Simulation summary

Compound	Symmetry	Theory	Result	observed
Tl3Sm2DyS6	C2/m	r²SCAN+rVV10 shifted to the HSE06 gap	refractive index n_b at 589 nm 2.76; refractive index for 589 nm light polarised parallel to the a-axis 2.76; index of refraction at 589 nm for light polarized perpendicular to the ab-plane 2.83	-
BiCdInS4	Imma, no. 74	r²SCAN+rVV10 shifted to the HSE06 gap	refractive index for 589 nm light polarised parallel to the a-axis 3.02; refractive index n_b at 589 nm 2.98; n_c(589 nm) 3.01	-
Ca2U2O7	P-1	r²SCAN+U shifted to the HSE06 gap	refractive index at 31° from [001] at a wavelength of 589 nm 1.97; n (λ = 589 nm, E at 31° to b) 1.98; n(589 nm) for E ⊥ bc 2.11	-
Ba2PrRuO6	C2/m, no. 12	r²SCAN shifted to the HSE06 gap	index of refraction at 589 nm along a principal axis tilted 24° from a 2.35; n (λ = 589 nm, E at 51° to b) 2.36; refractive index at 43° from [001] at a wavelength of 589 nm 2.40	-
NaCoScCl6	P-31c, no. 163	r²SCAN+U shifted to the HSE06 gap	index of refraction at 589 nm for light polarized perpendicular to the c-axis 1.83; n_c(589 nm) 1.79	-
K2MoO3(SeO3)	P21/c, no. 14	r²SCAN shifted to the HSE06 gap	index of refraction at 589 nm along a principal axis tilted 26° from a 1.79; refractive index at 49° from [001] at a wavelength of 589 nm 1.92; refractive index n_b at 589 nm 1.95	-
Cs3KTl2H6	P-3m1, no. 164	r²SCAN+rVV10 shifted to the HSE06 gap	index of refraction at 589 nm for light polarized perpendicular to the c-axis 2.27; n_c(589 nm) 2.22	-
Na2Np2VS6	C2/m, no. 12	r²SCAN shifted to the HSE06 gap	index of refraction at 589 nm for light polarized perpendicular to the ab-plane 2.21; refractive index for 589 nm light polarised parallel to the a-axis 3.37; refractive index n_b at 589 nm 3.45	-
CsTmCdBr6	P312, no. 149	r²SCAN+rVV10 shifted to the HSE06 gap	index of refraction at 589 nm for light polarized perpendicular to the c-axis 1.79; n_c(589 nm) 1.78	-
InBr	I41/amd, no. 141	r²SCAN+rVV10 shifted to the HSE06 gap	index of refraction at 589 nm for light polarized perpendicular to the c-axis 3.28; n_c(589 nm) 3.11	-
brushite CaHPO4·2H2O	-	r²SCAN+rVV10 shifted to the HSE06 gap	refractive index n for 589 nm light polarised nearly normal to the b–c plane 1.57; refractive index at 7° from [001] at a wavelength of 589 nm 1.57; refractive index n_b at 589 nm 1.58	refractive index = 1.546 (brushite, at 589 nm, single listed index)
KMnCl3	Pnma, no. 62	r²SCAN+U shifted to the HSE06 gap	refractive index for 589 nm light polarised parallel to the a-axis 1.73; refractive index n_b at 589 nm 1.75; n_c(589 nm) 1.74	-
LiScVCl6	P-31c	r²SCAN+U shifted to the HSE06 gap	index of refraction at 589 nm for light polarized perpendicular to the c-axis 1.91; n_c(589 nm) 1.84	-
AgTe	Pnma	r²SCAN+rVV10 shifted to the HSE06 gap	refractive index for 589 nm light polarised parallel to the a-axis 4.16; refractive index n_b at 589 nm 4.44; n_c(589 nm) 4.10	-
Ag2TeSe2S	Cc, no. 9	r²SCAN+rVV10 shifted to the HSE06 gap	refractive index n_b at 589 nm 3.99; refractive index at 47° from [001] at a wavelength of 589 nm 4.25; index of refraction at 589 nm along a principal axis tilted 24° from a 4.99	-
C10H18O4	P-1, no. 2	r²SCAN+rVV10 shifted to the HSE06 gap	n (λ = 589 nm, E at 50° to b) 1.51; index of refraction at 589 nm along a principal axis tilted 42° from a 1.58; refractive index at 28° from [001] at a wavelength of 589 nm 1.64	-
Ca3S2Cl2	C2/m, no. 12	r²SCAN+rVV10 shifted to the HSE06 gap	refractive index at 39° from [001] at a wavelength of 589 nm 1.88; index of refraction at 589 nm along a principal axis tilted 26° from a 1.94; refractive index n_b at 589 nm 1.96	-
Ba3Cr2O6	R-3c, no. 167	r²SCAN+U shifted to the HSE06 gap	index of refraction at 589 nm for light polarized perpendicular to the c-axis 2.07; n_c(589 nm) 2.18	-
K2InAsCl6	R3, no. 146	r²SCAN+rVV10 shifted to the HSE06 gap	index of refraction at 589 nm for light polarized perpendicular to the c-axis 2.64; n_c(589 nm) 2.66	-
C4O2SCl4	C2/c	r²SCAN+rVV10 shifted to the HSE06 gap	index of refraction at 589 nm along a principal axis tilted 37° from a 1.61; refractive index at 34° from [001] at a wavelength of 589 nm 1.99; refractive index n_b at 589 nm 2.01	-
CsNa5Sb2	Immm, no. 71	r²SCAN+rVV10 shifted to the HSE06 gap	refractive index for 589 nm light polarised parallel to the a-axis 3.18; refractive index n_b at 589 nm 2.87; n_c(589 nm) 3.16	-
Ba2ThPoO6	R-3	r²SCAN shifted to the HSE06 gap	index of refraction at 589 nm for light polarized perpendicular to the c-axis 2.22; n_c(589 nm) 2.19	-
BaCuNpSe3	P21/m	r²SCAN+rVV10 shifted to the HSE06 gap	index of refraction at 589 nm along a principal axis tilted 4° from a 2.65; 589 nm index of refraction with vibration direction nearly normal to (001) 2.74; refractive index n_b at 589 nm 3.10	-
Rb2TlCl3	Immm, no. 71	r²SCAN+rVV10 shifted to the HSE06 gap	refractive index for 589 nm light polarised parallel to the a-axis 1.75; refractive index n_b at 589 nm 1.78; n_c(589 nm) 1.75	-
BaNdFe2O5	Pmma, no. 51	r²SCAN+U shifted to the HSE06 gap	refractive index for 589 nm light polarised parallel to the a-axis 2.31; refractive index n_b at 589 nm 2.27; n_c(589 nm) 2.26	-
Li2Cr3(P2O7)2	P-1, no. 2	r²SCAN+U shifted to the HSE06 gap	refractive index at 55° from [001] at a wavelength of 589 nm 1.65; n (λ = 589 nm, E at 29° to b) 1.68; index of refraction at 589 nm along a principal axis tilted 42° from a 1.69	-
Sr3FeTa2O9	C2/m	r²SCAN+U shifted to the HSE06 gap	refractive index at 40° from [001] at a wavelength of 589 nm 2.16; n (λ = 589 nm, E at 14° to b) 2.19; index of refraction at 589 nm along a principal axis tilted 41° from a 2.23	-
C22H10F6	P21/c, no. 14	r²SCAN+rVV10 shifted to the HSE06 gap	index of refraction at 589 nm along a principal axis tilted 13° from a 1.51; refractive index n_b at 589 nm 2.10; refractive index at 29° from [001] at a wavelength of 589 nm 2.50	-
(N2H6)(HPO3F)2	C2/c, no. 15	r²SCAN+rVV10 shifted to the HSE06 gap	n(589 nm) for E ⊥ bc 1.46; n_c(589 nm) 1.52; refractive index n_b at 589 nm 1.53	-
CoGaCr2O6	R3	r²SCAN+U shifted to the HSE06 gap	index of refraction at 589 nm for light polarized perpendicular to the c-axis 2.34; n_c(589 nm) 2.36	-
γ′-V2O5	-	r²SCAN shifted to the HSE06 gap	refractive index for 589 nm light polarised parallel to the a-axis 2.30; refractive index n_b at 589 nm 2.49; n_c(589 nm) 2.32	V2O5 (Pmmn): refractive index = 2.42
C24H24N6O8S2Zn	P-1, no. 2	r²SCAN+rVV10 shifted to the HSE06 gap	refractive index at 589 nm normal to the ac plane 1.64; index of refraction at 589 nm along a principal axis tilted 22° from a 1.90; refractive index at 32° from [001] at a wavelength of 589 nm 2.65	-